Calculated properties

At the PBE0-D3(BJ)//ωB97X-D3(BJ) level, the gas-phase dissociative electron attachment e⁻ + Zn(OAc) → Zn + OAc⁻ (remark: not checked against measurements) shows a 0 K thermochemical threshold energy of -1.05 eV. According to B2GP-PLYP-D3(BJ)//ωB97X-D3(BJ), the reaction AlH2(SiH3)(g) + e⁻ → AlH(SiH3)⁺(g) + H(g) + 2e⁻ (remark: not checked against measurements) has a 0 K thermochemical threshold energy of 9.96 eV. At the PBE0-D3(BJ)//ωB97X-D3(BJ) level, the gas-phase dissociative ionization e⁻ + GaMe3(NMe3) → GaMe2(NMe3)⁺ + CH3 + 2 e⁻ (remark: not checked against measurements) shows a 0 K thermochemical threshold energy of 7.94 eV. According to B2GP-PLYP-D3(BJ)//ωB97X-D3(BJ), the gas-phase dissociative ionization e⁻ + HtBu-amd → (CH3)3CNHC(CH2)NC(CH3)3 + H⁺ + 2 e⁻ (parent molecule: N,N'-di-tert-butylacetamidine) (remark: this method's mean absolute error is over its lab check's limit) has a 0 K thermochemical threshold energy of 17.62 eV.